{"compound": "InP", "space_group": "F-43m", "system": "(111) surface, 20.5 Å slab, with a stepped cut in a cell of 8.35 × 8.35 Å at 60°, on one of the slab's two faces, for the In atom 1.73 Å below the outermost atom", "method": "r²SCAN", "remark": "may depend on the slab's thickness", "Bader charge [e]": 0.99, "shortest In-P distance [Å]": 2.594}